Computed values

1. monocalcium aluminate (CaAl₂O₄) (P2₁/m, monoclinic), hafnium dopant on an aluminum site (site 2 of 2), 1 out of 8: hybrid DFT (HSE06) theoretical maximum bandgap in the neighbourhood of the Fermi energy 5.249 eV, theoretical HOMO-LUMO energy gap ΔE_HL 0.907 eV, total spin magnetic moment of the cell 1 μB, largest atomic spin magnetic moment 0.113 μB